DFT results

Within r2SCAN+rVV10, the reaction O-[C3H9Si]* + MoF6 → O-MoF5* + [C3H9Si]F at a full inhibitor layer of (dimethylamino)trimethylsilane (bound by SiMe3(NMe2) + H* → SiC3H9* + C2H7N; 2.7 per nm²), less one molecule per cell, on OH-terminated amorphous Al<sub>2</sub>O<sub>3</sub> (7.2 OH nm⁻²) (slab cell with a surface area of 1.11 nm²) (remark: an unconfirmed saddle; one patch of a glass that a learned potential made; the slab has a lower form) is found to have a reacting Si···F separation at the transition state of 1.98 angstrom, a reacting Mo···O separation at the transition state of 1.97 angstrom, a reacting Si···O separation at the transition state of 1.94 angstrom and a reacting Mo···F separation at the transition state of 1.98 angstrom.